Computed values

At the HSE06 on r2SCAN geometries level, bulk CdTe (F-43m) in which 6.25% of the cadmium sites are occupied by indium (impurity density 9.0×10²⁰ cm⁻³) (periodic array of neutral dopants, at the undoped r2SCAN+rVV10 lattice, no spin-orbit coupling) (remark: not checked against measurements; unreliable, as the coarse k-mesh may polarize the carriers falsely; its carriers are neither clearly free nor bound) shows a magnetic moment per dopant of 1 μB, a magnetic moment on In of 0.27 μB and a magnetic moment on In's neighbors of 0.40 μB.

According to LAK on r2SCAN+rVV10 geometries, Re-substituted 2H-WSe<sub>2</sub> (P63/mmc, 2% of W replaced, N_Re = 3.2×10²⁰ cm⁻³) (bulk layered crystal, periodic array of neutral dopants, at the undoped r2SCAN+rVV10 lattice, site symmetry mm2, no spin-orbit coupling) (remark: not checked against measurements; another form is close in energy, and other methods may prefer it) has a magnetic moment per dopant of 1 μB, a magnetic moment on Re of 0.58 μB and a magnetic moment on Re's neighbors of 0.06 μB.